Relaxed structures from a DFT study of interstitial N in GaAs (F-43m)

They can include metastable forms and reference structures, such as a clean host or a free molecule. Learned potentials proposed many of the starting structures, and made any amorphous part.

A periodic cell (As128Ga128N, net moment 1 μB), relaxed in r2SCAN:
257
Lattice="-11.3358 11.3358 11.3358 11.3358 -11.3358 11.3358 11.3358 11.3358 -11.3358" pbc="T T T"
Ga 11.341 8.515 -8.509
As 7.135 7.122 -7.092
As 12.752 7.097 -7.088
As 9.933 9.938 -7.089
As 7.083 12.753 -7.085
Ga 5.75 5.725 -5.656
Ga 11.343 5.678 -5.666
Ga 16.968 5.684 -5.668
Ga 8.53 8.529 -5.664
Ga 8.496 14.172 -5.664
As 4.263 7.083 -4.254
As 7.122 4.263 -4.239
As 12.752 4.256 -4.246
As 18.358 4.274 -4.228
As 9.932 7.098 -4.246
As 15.567 7.1 -4.246
As 7.087 9.921 -4.25
As 9.913 12.756 -4.244
Ga 5.644 14.177 -2.851
Ga 5.75 2.846 -2.777
Ga 11.343 2.836 -2.824
Ga 16.968 2.834 -2.818
Ga 2.84 5.662 -2.84
Ga 8.525 5.679 -2.823
Ga 14.162 5.676 -2.826
Ga 5.668 8.504 -2.833
Ga 11.338 8.514 -2.824
Ga 8.494 11.34 -2.828
As 7.135 1.41 -1.38
As 12.752 1.414 -1.405
As 18.38 1.419 -1.396
As 4.263 4.248 -1.419
As 9.932 4.256 -1.404
As 15.567 4.256 -1.403
As 7.085 7.084 -1.418
As 12.754 7.095 -1.407
As 4.231 9.914 -1.431
As 9.913 9.922 -1.407
As 7.044 12.751 -1.438
As 4.235 15.602 -1.432
Ga 11.341 -0.007 0.013
Ga 16.98 -0.006 0.017
Ga 2.839 2.83 -0.009
Ga 8.53 2.839 0.027
Ga 14.159 2.837 0.015
Ga 19.83 2.83 -0.006
Ga 5.668 5.669 0.002
Ga 11.338 5.678 0.012
Ga 2.826 8.495 -0.007
Ga 8.489 8.505 0.003
Ga 5.632 11.336 -0.016
Ga 2.826 14.181 -0.011
Ga 8.445 14.172 -0.03
Ga 5.65 17.012 -0.008
As 1.417 -1.406 1.404
As 12.753 -1.429 1.428
As 4.254 1.416 1.41
As 9.933 1.413 1.436
As 15.575 1.418 1.43
As 21.248 1.414 1.41
As 1.414 4.238 1.409
As 7.087 4.252 1.419
As 12.749 4.26 1.431
As -1.404 7.073 1.412
As 4.231 7.071 1.412
As 9.913 7.094 1.42
As 1.416 9.914 1.412
As 7.022 9.896 1.394
As 9.812 12.717 1.365
As -1.402 12.755 1.409
As 4.233 12.758 1.411
As 1.411 15.61 1.394
As 7.057 15.593 1.411
As -1.406 18.435 1.405
Ga 5.644 -2.817 2.828
Ga 2.83 0.006 2.828
Ga 8.496 -0.004 2.833
Ga 14.166 -0.006 2.84
Ga 19.832 -0.001 2.83
Ga 0.002 2.821 2.829
Ga 5.667 2.832 2.832
Ga 11.337 2.839 2.848
Ga 17.003 2.836 2.836
Ga -2.805 5.641 2.83
Ga 2.823 5.653 2.832
Ga 8.494 5.674 2.838
Ga 14.174 5.677 2.838
Ga 0.007 8.492 2.832
Ga 5.632 8.486 2.834
Ga 11.326 8.507 2.847
Ga -2.807 11.329 2.827
Ga 2.826 11.334 2.832
Ga 8.425 11.304 2.802
Ga 0.009 14.18 2.824
Ga 5.649 14.172 2.832
Ga -2.81 17.014 2.827
Ga 2.826 17.016 2.823
As 9.913 -1.424 4.248
As 15.59 -1.423 4.25
As 7.044 7.064 4.249
As 9.812 9.867 4.215
As -1.402 15.595 4.249
As 4.233 15.593 4.246
As 7.044 -4.229 4.253
As 4.24 -1.404 4.252
As 1.419 1.417 4.251
As 7.083 1.417 4.251
As 12.755 1.417 4.251
As -1.403 4.232 4.255
As 4.24 4.238 4.25
As 9.913 4.258 4.254
As 15.589 4.258 4.252
As -4.2 7.049 4.258
As 1.416 7.074 4.254
As 12.753 7.098 4.251
As -1.402 9.911 4.253
As 4.233 9.913 4.256
As -4.211 12.753 4.251
As 1.413 12.753 4.251
As 7.061 12.753 4.251
Ga 11.061 11.481 5.524
Ga 2.823 -2.819 5.67
Ga 8.494 -2.84 5.664
Ga 14.174 -2.843 5.664
Ga 0.002 0.014 5.673
Ga 5.667 0.002 5.67
Ga 11.338 -0.005 5.654
Ga 17.003 -0.001 5.666
Ga 2.83 2.828 5.674
Ga 8.496 2.838 5.67
Ga 14.166 2.84 5.662
Ga -5.671 5.681 5.669
Ga 0.005 5.655 5.675
Ga 5.644 5.651 5.675
Ga 11.329 5.681 5.665
Ga -2.809 8.492 5.675
Ga 2.826 8.491 5.679
Ga 8.445 8.472 5.67
Ga -5.615 11.335 5.669
Ga 0.009 11.326 5.678
Ga 5.649 11.334 5.67
Ga -2.807 14.177 5.675
Ga 2.826 14.172 5.67
Ga 8.424 14.203 5.7
As 9.913 -4.26 7.082
As 1.414 -1.403 7.094
As 7.087 -1.418 7.083
As 12.749 -1.425 7.072
As 4.254 1.418 7.092
As 9.933 1.421 7.066
As 15.575 1.416 7.072
As 1.417 4.241 7.098
As -4.257 4.258 7.088
As 7.079 4.255 7.092
As 12.753 4.264 7.075
As -1.406 7.071 7.098
As 4.235 7.07 7.1
As 9.912 7.103 7.076
As -4.223 9.911 7.094
As 1.411 9.896 7.108
As 7.056 9.913 7.091
As 4.233 12.748 7.091
As -1.402 12.751 7.093
As 9.812 12.789 7.137
As -6.967 12.757 7.156
Ga 11.346 8.595 8.409
Ga 8.489 -5.67 8.5
Ga 5.668 -2.835 8.5
Ga 11.338 -2.843 8.491
Ga 2.839 0.004 8.511
Ga 8.531 -0.004 8.475
Ga 14.159 -0.002 8.487
Ga -0.007 2.831 8.515
Ga 5.664 2.835 8.515
Ga 11.341 2.841 8.489
Ga -2.832 5.666 8.513
Ga 2.827 5.651 8.528
Ga 8.503 5.679 8.5
Ga 14.163 5.694 8.485
Ga -5.67 8.508 8.496
Ga 0.008 8.464 8.54
Ga 5.65 8.494 8.51
Ga -2.809 11.329 8.512
Ga 2.826 11.325 8.514
Ga 8.445 11.334 8.532
As 9.913 -7.087 9.91
As 12.754 -4.261 9.909
As 7.085 -4.249 9.92
As 4.263 -1.414 9.921
As 9.932 -1.422 9.907
As 1.417 1.417 9.931
As 7.135 1.424 9.883
As 12.752 1.42 9.908
As -1.424 4.242 9.937
As 9.93 4.264 9.905
As -4.258 7.087 9.917
As 7.078 7.083 9.921
As 12.74 7.144 9.86
As -7.1 9.937 9.886
As -1.406 9.907 9.933
As 4.235 9.904 9.935
As 9.912 9.929 9.901
As 4.236 4.233 9.952
As 1.404 7.026 9.978
Ga 5.668 -5.67 11.335
Ga 11.338 -5.679 11.326
Ga 2.839 -2.827 11.343
Ga 8.525 -2.844 11.325
Ga -0.01 0.013 11.341
Ga 5.751 -0.012 11.279
Ga 11.343 -0.002 11.326
Ga 8.526 2.841 11.326
Ga 5.666 5.662 11.342
Ga 11.344 5.706 11.298
Ga -8.508 8.519 11.31
Ga -2.832 8.491 11.338
Ga 8.503 8.505 11.325
Ga -5.671 11.335 11.323
Ga 11.329 11.34 11.323
Ga 2.816 2.814 11.387
Ga 0.01 5.575 11.429
Ga 2.827 8.476 11.353
As 7.122 -1.429 12.741
As 4.368 1.413 12.682
As 7.113 4.26 12.744
As -7.101 7.101 12.738
As -4.257 9.916 12.746
As 7.079 9.912 12.749
As 7.087 -7.087 12.752
As 4.263 -4.249 12.756
As 1.414 -1.407 12.762
As -1.424 7.067 12.762
As 4.236 7.052 12.771
As 1.358 4.09 12.914
Ga 3.079 -0.146 14.024
Ga 5.751 -2.891 14.158
Ga 5.721 2.835 14.169
Ga 2.816 5.617 14.19
Ga -2.89 5.698 14.168
Ga -0.007 8.489 14.173
Ga 5.664 8.489 14.169
Ga -0.274 2.69 14.314
As 4.369 -1.487 15.583
N 0.342 1.417 15.586
As 2.132 1.417 15.587
As -1.524 4.304 15.623
As 4.368 4.322 15.591
As 1.417 7.073 15.587
Ga 2.816 -2.782 16.984
Ga -0.01 5.663 16.991
Ga 3.078 2.98 17.15
As 1.358 -1.255 18.259
As 4.236 -4.218 18.403
As 1.414 4.242 18.412
Ga 2.816 0.021 19.786
Ga -0.01 2.822 19.833
As 1.417 1.418 21.242

A periodic cell (As128Ga128N, charge -1), relaxed in r2SCAN:
257
Lattice="-11.3358 11.3358 11.3358 11.3358 -11.3358 11.3358 11.3358 11.3358 -11.3358" pbc="T T T"
Ga 11.344 8.516 -8.511
As 7.137 7.121 -7.089
As 12.753 7.096 -7.087
As 9.935 9.94 -7.09
As 7.083 12.755 -7.085
Ga 5.742 5.719 -5.664
Ga 11.342 5.677 -5.666
Ga 16.97 5.686 -5.665
Ga 8.532 8.531 -5.666
Ga 5.668 11.335 -5.67
As 4.261 7.08 -4.256
As 7.117 4.261 -4.241
As 12.753 4.258 -4.244
As 18.363 4.276 -4.231
As 9.933 7.098 -4.246
As 15.567 7.102 -4.244
As 7.088 9.921 -4.25
Ga 5.747 2.832 -2.785
Ga 11.34 2.836 -2.826
Ga 16.975 2.835 -2.819
Ga 8.521 5.677 -2.829
Ga 14.161 5.681 -2.821
Ga 5.666 8.5 -2.837
Ga 11.339 8.513 -2.821
Ga 8.497 11.339 -2.826
Ga 5.646 14.175 -2.85
As 7.137 1.409 -1.378
As 12.752 1.416 -1.407
As 18.381 1.417 -1.391
As 4.263 4.245 -1.426
As 9.931 4.257 -1.407
As 15.57 4.257 -1.403
As 7.085 7.083 -1.42
As 12.758 7.104 -1.398
As 4.231 9.913 -1.434
As 9.917 9.924 -1.406
As 7.045 12.75 -1.44
As 4.238 15.599 -1.431
Ga 11.342 -0.007 0.012
Ga 16.98 -0.004 0.02
Ga 2.835 2.827 -0.02
Ga 8.531 2.836 0.026
Ga 14.158 2.84 0.015
Ga 19.835 2.833 -0.01
Ga 5.664 5.665 -0.004
Ga 11.337 5.681 0.009
Ga 2.825 8.489 -0.013
Ga 8.491 8.504 0
Ga 0.006 11.334 -0.009
Ga 5.634 11.333 -0.018
Ga 2.829 14.178 -0.01
Ga 8.45 14.164 -0.027
Ga 5.653 17.01 -0.006
As 18.412 -1.422 1.42
As 4.253 1.417 1.405
As 9.935 1.414 1.437
As 15.574 1.421 1.431
As 21.251 1.415 1.407
As 1.415 4.238 1.404
As 7.089 4.255 1.417
As 12.75 4.264 1.43
As -1.405 7.075 1.411
As 4.235 7.072 1.411
As 9.921 7.102 1.42
As 1.418 9.912 1.41
As 7.028 9.899 1.392
As 9.826 12.734 1.368
As -1.403 12.752 1.413
As 4.237 12.756 1.412
As 1.414 15.592 1.412
As 7.061 15.593 1.411
As -1.404 18.432 1.409
Ga 5.646 -2.818 2.829
Ga 2.832 0.007 2.824
Ga 8.495 -0.005 2.829
Ga 14.167 -0.005 2.841
Ga 19.834 0.002 2.829
Ga 0.004 2.821 2.827
Ga 5.668 2.832 2.827
Ga 11.34 2.842 2.847
Ga 17.004 2.841 2.836
Ga -2.805 5.642 2.832
Ga 2.822 5.653 2.828
Ga 8.5 5.678 2.835
Ga 14.171 5.688 2.842
Ga 0.004 8.494 2.832
Ga 5.639 8.487 2.833
Ga 11.342 8.527 2.84
Ga -2.818 11.333 2.831
Ga 2.829 11.333 2.832
Ga 8.439 11.309 2.794
Ga 0.008 14.169 2.835
Ga 5.656 14.17 2.834
Ga -2.808 17.015 2.829
Ga 2.829 17.014 2.826
As 9.912 -1.424 4.246
As 1.421 1.417 4.25
As 7.083 1.417 4.249
As 4.238 4.237 4.247
As 9.802 9.852 4.209
As 4.237 15.592 4.248
As 7.045 -4.228 4.254
As 4.239 -1.403 4.251
As 15.588 -1.424 4.252
As 12.757 1.418 4.251
As -1.4 4.232 4.254
As 9.915 4.261 4.253
As 15.589 4.263 4.251
As -4.199 7.046 4.259
As 1.416 7.075 4.252
As 7.045 7.06 4.251
As 12.755 7.109 4.255
As -1.406 9.912 4.253
As 4.238 9.914 4.255
As 1.415 12.745 4.259
As -4.226 12.754 4.251
As 7.07 12.754 4.25
As -1.403 15.591 4.252
Ga 11.017 11.495 5.509
Ga 2.822 -2.817 5.671
Ga 8.497 -2.841 5.665
Ga 14.172 -2.847 5.663
Ga 0.002 0.016 5.673
Ga 5.668 0.002 5.669
Ga 11.338 -0.005 5.653
Ga -2.841 2.839 5.673
Ga 2.831 2.828 5.673
Ga 8.498 2.839 5.666
Ga 14.167 2.844 5.661
Ga 5.644 5.648 5.672
Ga 0.006 5.656 5.675
Ga 11.328 5.69 5.665
Ga -2.814 8.492 5.678
Ga 2.828 8.493 5.676
Ga 8.452 8.461 5.675
Ga -5.636 11.331 5.674
Ga 0.005 11.322 5.683
Ga 5.659 11.336 5.668
Ga -2.818 14.173 5.671
Ga 2.829 14.172 5.671
Ga 8.439 14.21 5.695
As 9.917 -4.261 7.08
As 1.413 -1.402 7.095
As 7.088 -1.418 7.083
As 12.749 -1.426 7.071
As -1.424 1.422 7.092
As 4.252 1.416 7.092
As 9.935 1.422 7.064
As 15.575 1.418 7.071
As 1.418 4.242 7.097
As 7.076 4.248 7.09
As -4.26 4.261 7.089
As 12.754 4.267 7.073
As -1.405 7.072 7.098
As 4.238 7.073 7.096
As 9.911 7.093 7.092
As -4.226 9.911 7.093
As 1.412 9.894 7.11
As 7.063 9.912 7.092
As 4.238 12.749 7.09
As -6.975 12.779 7.142
As -1.406 12.751 7.092
As 9.802 12.795 7.152
Ga 8.491 -5.668 8.5
Ga 14.169 -5.695 8.473
Ga 5.666 -2.831 8.504
Ga 11.339 -2.847 8.491
Ga 2.836 0.006 8.515
Ga 8.532 -0.002 8.473
Ga 14.158 -0.003 8.485
Ga -0.005 2.831 8.517
Ga 5.666 2.831 8.514
Ga 11.344 2.843 8.488
Ga -2.832 5.666 8.515
Ga 2.83 5.657 8.523
Ga 8.501 5.671 8.498
Ga 14.167 5.695 8.488
Ga -5.676 8.509 8.495
Ga 0.009 8.462 8.542
Ga 5.655 8.496 8.508
Ga 11.366 8.553 8.452
Ga -2.814 11.326 8.512
Ga 2.828 11.328 8.511
Ga 8.452 11.329 8.543
As 9.921 -7.088 9.902
As 12.758 -4.27 9.9
As 7.085 -4.248 9.921
As 4.261 -1.411 9.924
As 9.933 -1.422 9.906
As 1.416 1.418 9.933
As 7.137 1.421 9.883
As 12.753 1.42 9.908
As -1.424 4.241 9.937
As 4.242 4.242 9.94
As 9.932 4.259 9.907
As -4.26 7.088 9.916
As 7.082 7.084 9.92
As 12.742 7.105 9.899
As -7.113 9.941 9.874
As -1.405 9.907 9.933
As 4.238 9.909 9.931
As 9.911 9.912 9.911
As 1.405 7.026 9.978
Ga 5.664 -5.664 11.339
Ga 11.337 -5.677 11.323
Ga 8.521 -2.838 11.328
Ga 5.742 -0.003 11.285
Ga 8.528 2.84 11.325
Ga 5.672 5.664 11.34
Ga 11.346 5.682 11.322
Ga -8.505 8.516 11.309
Ga -2.832 8.49 11.338
Ga 2.83 8.482 11.347
Ga 8.501 8.506 11.333
Ga -5.678 11.33 11.313
Ga 11.328 11.339 11.314
Ga 2.833 -2.805 11.363
Ga -0.008 0.011 11.355
Ga 2.824 2.827 11.372
Ga 0.012 5.573 11.431
As 7.089 -7.085 12.749
As 7.117 -1.427 12.743
As 4.366 1.436 12.668
As 7.121 4.263 12.741
As -7.098 7.1 12.741
As -9.917 9.931 12.737
As -4.26 9.916 12.743
As 4.263 -4.242 12.759
As 1.44 -1.367 12.786
As -1.424 7.067 12.763
As 4.242 7.064 12.762
As 1.418 9.907 12.762
As 1.374 4.1 12.904
Ga 3.05 -0.014 14.085
Ga 5.747 -2.883 14.172
Ga 5.714 2.846 14.158
Ga 2.824 5.632 14.177
Ga -2.886 5.696 14.175
Ga -0.005 8.487 14.173
Ga 5.666 8.49 14.173
Ga -0.208 2.685 14.319
As 4.361 -1.474 15.561
N 0.307 1.423 15.581
As -1.51 4.3 15.606
As 4.366 4.336 15.568
As 1.416 7.071 15.586
As 2.066 1.04 15.964
Ga 5.658 -5.645 17.01
Ga 2.802 -2.741 16.988
Ga 3.05 2.919 17.018
Ga -0.008 5.649 16.993
As 1.29 -1.291 18.295
As 4.223 -4.206 18.399
As 1.439 4.218 18.371
Ga 2.802 0.016 19.745
Ga 0.006 2.828 19.813
As 1.419 1.413 21.231
